Computed values

The (100) surface of WTaAs3 (C2/m) (5.5 Å film) was studied in HSE06 (remark: doubtful), where its WF equals 4.98 eV. Within PBEsol, ErSeO3Cl (Pnma) is found to have a net spin moment of 0.50 Bohr magnetons per atom. Within PET-OMat-S (machine-learned potential), Ag substituting for Cd in UCdO4 (R-3m) (1 in 4) is found to have a ΔE$_{sub}$ of 2.55 eV. Within r2SCAN, the (100) surface of Ba2CaB2S6 (C2/m) (5.0 Å film) is found to have an E$_{vac}$ − E$_{VBM}$ of 4.37 eV.